| Crystal | Space group | Method | Directional harmonic mean hole mass ⟨1/m_h*⟩⁻¹ [m_0] |
|---|---|---|---|
| B₂NP | No. 156 | mBJ | 0.370 |